Calculated properties

formula & symmetry & method & result \\
\hline
Cs2SnCl2At2 & #139 & PET-MAD-S 1.6 (machine-learned potential) & polycrystalline shear modulus in the Voigt-Reuss-Hill approximation 8.40 GPa; E_Hill 21.06 GPa; elastic tensor component C11 29.74 GPa; elastic tensor component C12 11.12 GPa; elastic tensor component C13 4.18 GPa; elastic tensor component C33 29.93 GPa \\
HfS2 & #36 & r2SCAN+D3(BJ) & volume 22.4 A^3/atom \\